DFT results

reaction Ir(Me-amd)(CO)2(g) + 1/2 H2O2(g) → Ir(s) + CH3NC(CH3)NCH2(g) + 2 CO(g) + H2O(g), Me-amd: N,N'-dimethylacetamidinate; optB88-vdW//rev-vdW-DF2 (remark: this method missed its lab check, putting depositions too far uphill); reaction energy from total electronic energies: 0.85 eV; ΔG at 200 °C with each gas at 1 bar: -1.03 eV; ΔG at 300 °C with each gas at 1 bar: -1.38 eV; ΔG at 400 °C with each gas at 1 bar: -1.72 eV
Ni(CH2CHCH) adsorbed on Al/Ni-terminated NiAl(110) precovered with 6.4 Al(CH3) per nm², 0.94 nm² cell; rev-vdW-DF2 (remark: this method missed its lab check on clean surfaces; the layer rearranges into a higher form than its reference, and a lower one may exist; an adsorbed state may be short-lived); formation energy referenced to solid Ni and gas-phase CH4 and H2: 4.40 eV; adsorption energy difference from the bare surface (positive if weaker): 0.54 eV
intermediate of the gas-phase addition Ta((CH3)3CN)(N(CH3)2)3 + BH3 → TaH(BH2NC(CH3)3)(N(CH3)2)3, singlet spin state, old bonds retained alongside the new; ωB97X-D3(BJ); entropy difference ΔS vs. free reactants (298 K, 1 bar): -161.9 J/(mol K); additional inter-reactant Ta–B bond distance: 2.55 Å; Mayer bond order of the additional Ta–B bond between the two reactants: 0.23; Σq_Hirshfeld (atoms of reactant 1): 0.32 e
ScAl7N8 (space group Cm), interstitial W, an ordered alloy; r²SCAN with HSE06 band edges (remark: a lower state may be missing; a further charge may be stable); highest thermodynamically stable charge state: 6 e; lowest charge state that is stable: 0.00 e